Computed values

| formula | case | method | remark | result |
|---|---|---|---|---|
| amorphous indium zinc oxide with an atomic In:Zn ratio of 1:1 | Zn atom (neighbours O at 1.92, 1.94, 2.06 and 2.24 Å; nearest metal Zn at 3.12 Å; 1.92 Å from the defect) at an O vacancy (charge +2; the missing O was bonded to 1 In and 3 Zn; nearest metals Zn at 1.9 Å, In at 2.1 Å, Zn at 2.2 Å, Zn at 3.1 Å and Zn at 3.2 Å) | HSE06 ΔSCF on r²SCAN geometries | not checked against measurements; a learned potential made the glass; without the cell's charged background, about 0.2 eV higher per unit of positive charge | Zn 2p core-level shift (CLS) from the mean Zn binding energy in the pristine film 0.67 eV |
| amorphous phase of InGaZnO4 (270 K/ps quench) | Zn atom (neighbours O at 1.90, 2.03 and 2.09 Å; H at 1.60 Å; nearest metal Zn at 2.60 Å; 1.6 Å from the defect) at an O vacancy holding one H (charge -1; as H on metal; the missing O was bonded to 1 In, 1 Ga and 2 Zn; nearest metals Zn at 1.8 Å, In at 2.0 Å, Ga at 2.2 Å, Zn at 2.3 Å and In at 3.4 Å) | LAK ΔSCF on r²SCAN geometries | not checked against measurements; a learned potential made the glass; it may ionize in a larger cell; metals trap two of the electrons, and in HSE06 such forms are almost never as stable as charge +1; includes a lasting rearrangement of the glass; without the cell's charged background, about 0.2 eV higher per unit of positive charge | Zn 2p core-level shift (CLS) from the mean Zn binding energy in the pristine film 0.00 eV |
| amorphous mixed oxide of indium, gallium and zinc in the atomic proportions 4:2:3 | Zn atom (neighbours O at 1.87, 1.90, 1.96 and 2.28 Å; nearest metal Zn at 3.01 Å; 2.19 Å from the defect) at an O vacancy (charge +2; the missing O was bonded to 1 In, 1 Ga and 1 Zn; nearest metals Zn at 2.2 Å, In at 2.2 Å, Ga at 2.3 Å, Zn at 3.3 Å and In at 3.4 Å) | HSE06 ΔSCF on r²SCAN geometries | not checked against measurements; a learned potential made the glass; without the cell's charged background, about 0.2 eV higher per unit of positive charge | Zn 2p core-level shift (CLS) from the mean Zn binding energy in the pristine film 0.36 eV |
| amorphous indium zinc oxide with an atomic In:Zn ratio of 2:1 | Zn atom (neighbours O at 1.81, 1.86 and 1.98 Å; nearest metal Zn at 2.86 Å; 2.28 Å from the defect) at an O vacancy (charge +2; the missing O was bonded to 1 In and 3 Zn; nearest metals Zn at 2.0 Å, Zn at 2.0 Å, Zn at 2.3 Å, In at 2.7 Å and In at 3.3 Å) | HSE06 ΔSCF on r²SCAN geometries | not checked against measurements; a learned potential made the glass; without the cell's charged background, about 0.2 eV higher per unit of positive charge | Zn 2p core-level shift (CLS) from the mean Zn binding energy in the pristine film 0.75 eV |
| amorphous mixed oxide of indium, gallium and zinc in the atomic proportions 3:1:2 | Zn atom (neighbours O at 1.91, 1.92, 1.96 and 2.02 Å; nearest metal In at 3.08 Å), defect-free, quenched sample 5 | HSE06 ΔSCF on r²SCAN geometries | not checked against measurements; a learned potential made the glass | Zn 2p core-level shift (CLS) from the mean Zn binding energy in the pristine film -0.28 eV |
| amorphous In-Ga-Zn oxide (In:Ga:Zn = 5:1:3) | Zn atom (neighbours O at 1.91, 1.98, 2.02 and 2.04 Å; nearest metal Zn at 2.99 Å; 3.75 Å from the defect) at interstitial H (charge +1; as a hydroxyl; nearest metals Zn at 2.4 Å, In at 2.5 Å, In at 2.8 Å, In at 3.0 Å and In at 3.1 Å) | r²SCAN ΔSCF | not checked against measurements; a learned potential made the glass; without the cell's charged background, about 0.2 eV higher per unit of positive charge | Zn 2p core-level shift (CLS) from the mean Zn binding energy in the pristine film 0.18 eV |
| amorphous mixed oxide of indium, gallium and zinc in the atomic proportions 1:3:6 | Zn atom (neighbours O at 1.90, 1.94 and 2.08 Å; H at 1.72 Å; nearest metal In at 2.84 Å; 1.72 Å from the defect) at an O vacancy holding two H (charge 0; as two H on metals; the missing O was bonded to 1 In, 1 Ga and 1 Zn; nearest metals Ga at 2.2 Å, Zn at 2.2 Å, In at 2.3 Å, Zn at 3.3 Å and Zn at 3.5 Å) | HSE06 ΔSCF on r²SCAN geometries | not checked against measurements; a learned potential made the glass | Zn 2p core-level shift (CLS) from the mean Zn binding energy in the pristine film 0.23 eV |
| amorphous Ga-Zn oxide (Ga:Zn = 1:5) | Zn atom (neighbours O at 1.82, 1.89 and 1.89 Å; nearest metal Zn at 2.71 Å; 2.44 Å from the defect) at an O vacancy (charge +2; the missing O was bonded to 4 Zn; nearest metals Zn at 2.1 Å, Zn at 2.3 Å, Zn at 2.3 Å, Zn at 2.4 Å and Zn at 2.9 Å) | HSE06 ΔSCF on r²SCAN geometries | not checked against measurements; a learned potential made the glass; without the cell's charged background, about 0.2 eV higher per unit of positive charge | Zn 2p core-level shift (CLS) from the mean Zn binding energy in the pristine film 0.81 eV |
| amorphous mixed oxide of indium, gallium and zinc in the atomic proportions 1:1:4 | Zn atom (with a share of the trapped electrons; neighbours O at 1.94, 2.02 and 2.26 Å; nearest metal Ga at 2.62 Å; 1.51 Å from the defect) at an O vacancy (charge 0; the missing O was bonded to 1 In, 1 Ga and 1 Zn; nearest metals Ga at 1.4 Å, Zn at 1.5 Å, In at 2.8 Å, Ga at 3.3 Å and Zn at 3.5 Å) | HSE06 ΔSCF on r²SCAN geometries | not checked against measurements; a learned potential made the glass | Zn 2p core-level shift (CLS) from the mean Zn binding energy in the pristine film -0.10 eV |
| amorphous InGaZn4O7 capped with amorphous Al2O3 | Zn atom (bonded to 3 O at 1.86 to 1.95 Å; 3.1 Å from the defect's centre; 1.6 Å into the amorphous InGaZn4O7 from the interface) at an O vacancy with 2 N in place of 2 O beside it (charge +3; spin moment 1 μB; 1.3 Å into the amorphous Al2O3 from the interface) in a stack | r²SCAN ΔSCF on HSE06 geometries | atoms' shifts narrowly missed their lab check; one small model of the interface; the mean of any spin-split line; includes a wider rearrangement of the stack; atoms move off their sites | defect-induced shift in the Zn 2p binding energy of the same atom 0.99 eV |
| amorphous indium zinc oxide with an atomic In:Zn ratio of 1:2 | Zn atom (neighbours O at 1.93, 1.97 and 1.99 Å; H at 1.60 Å; nearest metal In at 2.82 Å; 1.6 Å from the defect) at interstitial H (charge -1; as H on metal; nearest metals Zn at 1.6 Å, In at 2.0 Å, Zn at 2.3 Å, Zn at 2.8 Å and In at 3.3 Å) | LAK ΔSCF on r²SCAN geometries | not checked against measurements; a learned potential made the glass; usually not the lowest form at this charge; without the cell's charged background, about 0.2 eV higher per unit of positive charge | Zn 2p core-level shift (CLS) from the mean Zn binding energy in the pristine film -0.07 eV |
| amorphous mixed oxide of indium, gallium and zinc in the atomic proportions 5:1:6 | Zn atom (neighbours O at 1.91, 1.94 and 2.01 Å; H at 1.68 Å; nearest metal Zn at 2.91 Å; 1.68 Å from the defect) at interstitial H (charge -1; as H on metal; nearest metals Zn at 1.7 Å, In at 2.0 Å, In at 2.8 Å, In at 3.0 Å and Zn at 3.1 Å) | r²SCAN ΔSCF | not checked against measurements; a learned potential made the glass; usually not the lowest form at this charge; without the cell's charged background, about 0.2 eV higher per unit of positive charge | Zn 2p core-level shift (CLS) from the mean Zn binding energy in the pristine film -0.05 eV |
| amorphous In-Zn oxide (In:Zn = 1:3) | Zn atom (with a share of the trapped electrons; neighbours O at 1.85, 1.89 and 2.04 Å; nearest metal Zn at 2.61 Å; 1.92 Å from the defect) at an O vacancy (charge 0; the missing O was bonded to 1 In and 3 Zn; nearest metals Zn at 1.7 Å, In at 1.9 Å, Zn at 1.9 Å, Zn at 2.2 Å and Zn at 3.0 Å) | r²SCAN ΔSCF | not checked against measurements; a learned potential made the glass; it may ionize in a larger cell | Zn 2p core-level shift (CLS) from the mean Zn binding energy in the pristine film -0.17 eV |
| amorphous gallium zinc oxide with an atomic Ga:Zn ratio of 1:2 | Zn atom (with a share of the trapped electrons; neighbours O at 1.98, 2.04 and 2.04 Å; nearest metal Zn at 2.49 Å; 1.51 Å from the defect) at an O vacancy (charge 0; the missing O was bonded to 4 Zn; nearest metals Zn at 1.5 Å, Zn at 1.5 Å, Zn at 1.8 Å, Ga at 2.9 Å and Zn at 3.0 Å) | LAK ΔSCF on r²SCAN geometries | not checked against measurements; a learned potential made the glass | Zn 2p core-level shift (CLS) from the mean Zn binding energy in the pristine film -0.27 eV |
| amorphous indium zinc oxide with an atomic In:Zn ratio of 5:1 | Zn atom (neighbours O at 1.87, 1.95, 2.01 and 2.08 Å; nearest metal In at 2.97 Å), defect-free, quenched sample 2 | HSE06 ΔSCF on r²SCAN geometries | not checked against measurements; a learned potential made the glass | Zn 2p core-level shift (CLS) from the mean Zn binding energy in the pristine film -0.32 eV |
| amorphous InGaZnO4 capped with amorphous HfO2 | Zn atom (bonded to 5 O at 1.92 to 2.23 Å; 0.3 Å into the amorphous InGaZnO4 from the interface) in a stack | r²SCAN ΔSCF on HSE06 geometries | atoms' shifts narrowly missed their lab check; one small model of the interface | Zn 2p core-electron binding energy shift (ΔCEBE), with the a-InGaZnO4 interior average set to zero -0.39 eV |
| cubic In2O3 | pair made of a Zn-for-In substitution and H at an interstitial site (Zn(In)–H(i)), charge 0, on the In site with 6 O at 2.13 to 2.23 Å, atom: Zn with 6 O at 2.06 to 2.38 Å, part of the defect | r²SCAN ΔSCF | such values missed their lab check, which had only other elements | Zn 2p binding energy minus that of zinc substituting for indium in charge state -1 0.73 eV; initial-state term of ΔE_B(Zn 2p) (reference: Zn on the In site, defect charge -1) 0.78 eV; Zn 2p XPS shift due to final-state effects (referenced to zinc substituting for indium in the -1 charge state) -0.05 eV |
| wurtzite ZnO | pair made of a N-for-O substitution and a S-for-O substitution (NO–SO), charge -1, atom: Zn with 1 N at 1.90 Å, 2 O at 2.00 to 2.01 Å and 1 S at 2.27 Å, 1.9 Å from the defect | PBEsol ΔSCF on r²SCAN geometries | such values missed their lab check, which had only other elements | ΔBE(Zn 2p) vs. defect-free bulk -0.75 eV |
| amorphous mixed oxide of indium, gallium and zinc in the atomic proportions 1:1:2 | Zn atom (neighbours O at 2.01, 2.03 and 2.07 Å; H at 1.65 Å; nearest metal Zn at 2.63 Å; 1.65 Å from the defect) at an O vacancy holding one H (charge -1; as H on metal; the missing O was bonded to 1 In and 2 Zn; nearest metals Zn at 1.9 Å, Zn at 2.3 Å, Zn at 2.9 Å, In at 2.9 Å and Zn at 3.3 Å) | LAK ΔSCF on r²SCAN geometries | not checked against measurements; a learned potential made the glass; it may ionize in a larger cell; metals trap two of the electrons, and in HSE06 such forms are almost never as stable as charge +1; includes a lasting rearrangement of the glass; without the cell's charged background, about 0.2 eV higher per unit of positive charge | Zn 2p core-level shift (CLS) from the mean Zn binding energy in the pristine film 0.49 eV |
| amorphous In3GaZn2O8 capped with amorphous Al2O3 | Zn atom (bonded to 3 O at 1.86 to 2.05 Å; 2.5 Å from the defect's centre; 1.9 Å into the amorphous In3GaZn2O8 from the interface) at an O vacancy with added F (charge +1; 2.6 Å into the amorphous In3GaZn2O8 from the interface) in a stack | r²SCAN ΔSCF on HSE06 geometries | atoms' shifts narrowly missed their lab check; one small model of the interface | defect-induced shift in the Zn 2p binding energy of the same atom 0.68 eV |
| amorphous mixed oxide of indium, gallium and zinc in the atomic proportions 2:1:3 | Zn atom (neighbours O at 1.90, 1.96, 1.99 and 2.02 Å; nearest metal Zn at 2.83 Å), defect-free, quenched sample 2 | LAK ΔSCF on r²SCAN geometries | not checked against measurements; a learned potential made the glass | Zn 2p core-level shift (CLS) from the mean Zn binding energy in the pristine film 0.03 eV |
| amorphous mixed oxide of indium, gallium and zinc in the atomic proportions 2:1:2 | Zn atom (neighbours O at 1.93, 1.95 and 1.98 Å; H at 1.64 Å; nearest metal In at 2.82 Å; 1.64 Å from the defect) at interstitial H (charge -1; as H on metal; nearest metals Zn at 1.6 Å, In at 2.0 Å, Zn at 2.8 Å, Zn at 3.5 Å and Zn at 3.6 Å) | LAK ΔSCF on r²SCAN geometries | not checked against measurements; a learned potential made the glass; usually not the lowest form at this charge; without the cell's charged background, about 0.2 eV higher per unit of positive charge | Zn 2p core-level shift (CLS) from the mean Zn binding energy in the pristine film -0.44 eV |
| amorphous In-Ga-Zn oxide (In:Ga:Zn = 1:3:2) | nearest metal to an H on metal at interstitial H (charge -1) | LAK ΔSCF on r²SCAN geometries | not checked against measurements; a learned potential made the glass; without the cell's charged background, about 0.2 eV higher per unit of positive charge; some sites aren't minima in HSE06; some sites include a lasting rearrangement of the glass; most sites probably have a lower form | average Zn 2p binding energy shift for 10 sites occupied by Zn, with respect to the Zn average in the defect-free film -0.12 eV; minimum Zn 2p core-level shift (CLS) across 10 Zn sites, referenced to the mean Zn binding energy in the defect-free film -0.47 eV; ΔBE(Zn 2p) relative to the Zn mean in the defect-free film (max of 10 Zn sites) 0.23 eV |